Simulation summary

RPBE ΔSCF on r2SCAN+rVV10 geometries run on pristine platinum (111) substrate, surface Pt atom (bonded to 9 Pt, and to 2 C of the adsorbate; 0.1 Å above the adsorbate-free surface's top heavy atom; one of 2 alike) beside intact adsorbed aniline, coverage 0.94 per nm² (remark: its lab check passed, but had no case like this) finished: Pt 4f7/2 core-level binding energy (CLBE, Fermi-level reference, aligned to one measured peak) = 71.48 eV, ΔBE(Pt 4f7/2) vs. the substrate peak = 0.42 eV